Simulation summary

Crystal, System, Theory, Result
antipolar orthorhombic (Pbca) Hf0.5Zr0.5O2 co-doped with 6.25 cat.% Y and 6.25 cat.% Ta, "epitaxially strained to the (001) plane of the polar phase at -2% biaxial strain, in its own lowest-energy orientation, single Hf14Zr14Y2Ta2O64 SQS", r2SCAN+rVV10, effective coordination number of yttrium 6.8; mean bond distance of Y to its bonded neighbours 2.263 angstrom; effective coordination number of hafnium 6.8; mean bond distance of Hf to its bonded neighbours 2.136 angstrom; effective coordination number of zirconium 6.8; mean bond distance of Zr to its bonded neighbours 2.147 angstrom
"antipolar orthorhombic (Pbca) Hf0.5Zr0.5O2 doped with 12.5 cat.% Y, charge-compensated by oxygen vacancies on 3.12% of the O sites", "epitaxially strained to the (111) plane of the polar phase at -2% biaxial strain, in its own lowest-energy orientation, single Hf14Zr14Y4O62 SQS", r2SCAN+rVV10, effective coordination number of yttrium 6.8; mean bond distance of Y to its bonded neighbours 2.274 angstrom; effective coordination number of hafnium 6.6; mean bond distance of Hf to its bonded neighbours 2.116 angstrom; effective coordination number of zirconium 6.6; mean bond distance of Zr to its bonded neighbours 2.129 angstrom
polar o-ZrO2 co-doped with cation-site Y (6.25%) and anion-site H (3.12%), "zero stress, one Zr30Y2O62H2 special quasirandom structure (SQS)", r2SCAN+rVV10, effective coordination number of yttrium 6.9; mean bond distance of Y to its bonded neighbours 2.257 angstrom; effective coordination number of zirconium 6.7; mean bond distance of Zr to its bonded neighbours 2.144 angstrom; effective coordination number of oxygen 3.4; mean bond distance of O to its bonded neighbours 2.148 angstrom
polar o-Hf0.5Zr0.5O2 co-doped with cation-site Y (12.5%) and anion-site F (6.25%), "zero stress, one Hf14Zr14Y4O60F4 special quasirandom structure (SQS)", r2SCAN+rVV10, effective coordination number of yttrium 6.9; mean bond distance of Y to its bonded neighbours 2.258 angstrom; effective coordination number of hafnium 6.7; mean bond distance of Hf to its bonded neighbours 2.132 angstrom; effective coordination number of zirconium 6.6; mean bond distance of Zr to its bonded neighbours 2.145 angstrom